A (110) slab of tetragonal Ag$_{2}$GaBSe$_{4}$ in I$\bar{4}$, tetragonal (Se-terminated, with AgGa beneath, from the bulk band edges) was studied in DFT-HSE06, where its E$_{vac}$ − E$_{CBM}$ equals 4.00 eV.
A (011) slab of orthorhombic barium pyrophosphate (terminated by a half-occupied layer of Ba, with O beneath, from the bulk band edges) was studied in DFT-r2SCAN, where its E$_{vac}$ − E$_{CBM}$ equals -0.71 eV.
A (001) slab of triclinic MnMo$_{2}$F$_{12}$ in P$\bar{1}$, triclinic (F-terminated, with F and F beneath, from the bulk band edges) was studied in r2SCAN+U+rVV10, where its E$_{vac}$ − E$_{CBM}$ equals 5.97 eV.
A (010) slab of orthorhombic Mg$_{3}$Nb$_{2}$O$_{8}$ in Cmce, orthorhombic (terminated by a half-occupied layer of MgO$_{2}$, with 2 O beneath, from the bulk band edges) was studied in DFT-HSE06, where its E$_{vac}$ − E$_{CBM}$ equals 2.39 eV.
The (001) surface of Ba2ZnO2F2 in I4/mmm (ending in F over Ba, from the bulk band edges) was studied in DFT-r2SCAN, where its E$_{vac}$ − E$_{CBM}$ equals 0.27 eV.
Within DFT-HSE06, a (100) slab of orthorhombic ordered Ba$_{0.5}$Ca$_{0.5}$Ga$_{2}$O$_{4}$ in Imm2, orthorhombic (O-terminated, with Ga$_{2}$O$_{2}$ beneath, from the bulk band edges) is found to have an E$_{vac}$ − E$_{CBM}$ of 2.82 eV.
A (010) slab of triclinic CoMnV$_{4}$O$_{12}$ in P1, triclinic (terminated by O (out of VO), with V (out of VO) and 2 O beneath, from the bulk band edges) was studied in r2SCAN+U, where its E$_{vac}$ − E$_{CBM}$ equals 5.80 eV.
Within DFT-HSE06, the (011) surface of CuAlCOCl4 in P-1 (ending in O (out of OCl) over C, Cl (out of OCl) and Cu, from the bulk band edges) is found to have an E$_{vac}$ − E$_{CBM}$ of 2.10 eV.
Within DFT-HSE06, a (001) slab of orthorhombic GeAsSe in Pnna, orthorhombic (terminated by 2 Se, with 2 As beneath, from the bulk band edges) is found to have an E$_{vac}$ − E$_{CBM}$ of 3.79 eV.
A (10$\bar{1}$) slab of monoclinic ZnInVF$_{6}$ in C2, monoclinic (F-terminated, with ZnInVF$_{4}$ beneath, from the bulk band edges) was studied in DFT-HSE06, where its E$_{vac}$ − E$_{CBM}$ equals 3.69 eV.
Within DFT-r2SCAN, a (001) slab of monoclinic Y$_{2}$ZnO$_{4}$ in C2/m, monoclinic (O-terminated, with Y beneath, from the bulk band edges) is found to have an E$_{vac}$ − E$_{CBM}$ of 2.75 eV.
The (100) surface of NdN in Fm-3m (ending in NdN over NdN, from the bulk band edges) was studied in DFT-r2SCAN (remark: 4f levels left out), where its E$_{vac}$ − E$_{CBM}$ equals 3.04 eV.
Within DFT-HSE06, a (101) slab of tetragonal Cu$_{2}$AlBSe$_{4}$ in I$\bar{4}$, tetragonal (Se-terminated, with B, Se and Al beneath, from the bulk band edges) is found to have an E$_{vac}$ − E$_{CBM}$ of 3.27 eV.
The (101) surface of olivine FePO4 in Pnma (ending in 2 O over O, from the bulk band edges) was studied in r2SCAN+U, where its E$_{vac}$ − E$_{CBM}$ equals 5.66 eV.
A (010) slab of monoclinic Au$_{3}$SnP$_{7}$ in P2$_{1}$/m, monoclinic (AuSnP-terminated, with Au beneath, from the bulk band edges) was studied in DFT-HSE06, where its E$_{vac}$ − E$_{CBM}$ equals 4.02 eV.
Within DFT-HSE06, a (11$\bar{2}$0) slab of rhombohedral tellurium (Te) in R$\bar{3}$, rhombohedral (Te-terminated, with Te and Te beneath, from the bulk band edges) is found to have an E$_{vac}$ − E$_{CBM}$ of 3.97 eV. Experiment gives Te (P3121) an electron affinity of 4.6 eV.
Within DFT-HSE06, the (110) surface of InGa3Sb4 in P-43m (ending in InGaSb2 over Ga2Sb2, from the bulk band edges) is found to have an E$_{vac}$ − E$_{CBM}$ of 4.21 eV.
Within DFT-r2SCAN, a (010) slab of orthorhombic CaAgF$_{3}$ in Pnma, orthorhombic (AgF-terminated, with F beneath, from the bulk band edges) is found to have an E$_{vac}$ − E$_{CBM}$ of 3.76 eV.
Within r2SCAN+rVV10, a (10$\bar{1}$0) slab of hexagonal rubidium magnesium chloride (RbMgCl$_{3}$) in P6$_{3}$/mmc, hexagonal (terminated by a half-occupied layer of Rb$_{2}$Cl$_{2}$, with 2 Cl beneath, from the bulk band edges) is found to have an E$_{vac}$ − E$_{CBM}$ of 1.00 eV.
Within DFT-HSE06, a (10$\bar{1}$) slab of monoclinic Ba$_{3}$B$_{6}$O$_{11}$F$_{2}$ in P2$_{1}$, monoclinic (terminated by 3 O, with O beneath, from the bulk band edges) is found to have an E$_{vac}$ − E$_{CBM}$ of 0.52 eV.
Within DFT-r2SCAN, a (100) slab of tetragonal Sr$_{4}$Hf$_{3}$O$_{10}$ in I4/mmm, tetragonal (Sr$_{4}$Hf$_{3}$O$_{10}$-terminated, with Sr$_{4}$Hf$_{3}$O$_{10}$ beneath, from the bulk band edges) is found to have an E$_{vac}$ − E$_{CBM}$ of 0.40 eV.
Within DFT-HSE06, a (101) slab of orthorhombic InSbS$_{3}$ in Pnma, orthorhombic (Sb-terminated, with S and S beneath, from the bulk band edges) is found to have an E$_{vac}$ − E$_{CBM}$ of 3.15 eV.
A (01$\bar{1}$2) slab of rhombohedral calcium stannate (CaSnO$_{3}$) in R$\bar{3}$, rhombohedral (O-terminated, with O and Ca beneath, from the bulk band edges) was studied in DFT-HSE06, where its E$_{vac}$ − E$_{CBM}$ equals 2.09 eV.
A (010)-oriented surface of C5H9CdClN2S3 in P-1 (outermost layer S, subsurface C, H, H and H, from the bulk band edges) was studied in DFT-HSE06, where its E$_{vac}$ − E$_{CBM}$ equals 2.42 eV.
Within DFT-HSE06, a (0001) slab of trigonal BaMg$_{2}$Bi$_{2}$ in P$\bar{3}$m1, trigonal (terminated by a half-occupied layer of Ba, with Bi beneath, from the bulk band edges) (remark: The ionisation energy lies outside the usual range, so it may be wrong) is found to have an E$_{vac}$ − E$_{CBM}$ of 0.64 eV.
Within DFT-HSE06, a (001) slab of monoclinic ordered CuGaTe$_{1.5}$Se$_{0.5}$ in C2, monoclinic (Cu-terminated, with Te beneath, from the bulk band edges) is found to have an E$_{vac}$ − E$_{CBM}$ of 3.83 eV.
A (001) slab of orthorhombic Rb$_{4}$P$_{21}$I in Cmcm, orthorhombic (terminated by a half-occupied layer of Rb, with 2 P beneath, from the bulk band edges) was studied in DFT-HSE06, where its E$_{vac}$ − E$_{CBM}$ equals 2.83 eV.
Within DFT-HSE06, a (001) slab of monoclinic AgInAl$_{4}$Se$_{8}$ in C2, monoclinic (AgAlSe$_{2}$-terminated, with AlSe beneath, from the bulk band edges) is found to have an E$_{vac}$ − E$_{CBM}$ of 5.38 eV.
A (211) slab of tetragonal YCu$_{2}$O$_{4}$ in I4$_{1}$/a, tetragonal (Cu-terminated, with O beneath, from the bulk band edges) was studied in DFT-HSE06, where its E$_{vac}$ − E$_{CBM}$ equals 3.97 eV.
Within r2SCAN+rVV10, a (0001) slab of hexagonal Cs$_{6}$K$_{3}$AlSb$_{4}$ in P6$_{3}$/mmc, hexagonal (terminated by a half-occupied layer of Cs, with K$_{3}$AlSb$_{3}$ beneath, from the bulk band edges) is found to have an E$_{vac}$ − E$_{CBM}$ of 1.03 eV.
A (103) slab of tetragonal Ca$_{2}$TiO$_{4}$ in I4/mmm, tetragonal (terminated by a half-occupied layer of O, with Ca beneath, from the bulk band edges) was studied in DFT-r2SCAN, where its E$_{vac}$ − E$_{CBM}$ equals 4.08 eV.
A (010) slab of orthorhombic Cs$_{2}$MnV$_{2}$O$_{6}$Br$_{2}$ in Cmm2, orthorhombic (O-terminated, with Cs beneath, from the bulk band edges) was studied in r2SCAN+U, where its E$_{vac}$ − E$_{CBM}$ equals 2.93 eV.